Calculated properties

TiN(111) with a full monolayer of O at the next-layer N lattice sites and 1/3 ML H bonded to O, H2O adsorbed on a full inhibitor layer of trimethoxy(propyl)silane (bound by Si(nPr)(OMe)3 + H* → SiC5H13O2* + CH4O; 1.8 per nm²), 1.62 nm² cell by r2SCAN+rVV10 -> change in the cell's dipole moment on adsorption (positive if its positive end points outward) -0.18 e Å, change in work function on adsorption 0.19 eV, zero-point correction to the adsorption energy 0.09 eV, harmonic entropy of adsorption (250 °C, 1 bar) -132 J/(mol K)
native-oxide model for ruthenium consisting of a disordered RuO2 layer on Ru(0001) with 3.8 OH per square nanometre, H2 adsorbed on a full inhibitor layer of acetylacetone (enol) (bound by Hacac + OH* → C5H7O2* + H2O; 2.5 per nm²), 1.57 nm² cell by r2SCAN+rVV10 (remark: one patch of a glass that a learned potential made) -> change in the cell's dipole moment on adsorption (positive if its positive end points outward) -0.01 e Å, change in work function on adsorption 0.02 eV, zero-point correction to the adsorption energy 0.06 eV, harmonic entropy of adsorption (250 °C, 1 bar) -75 J/(mol K)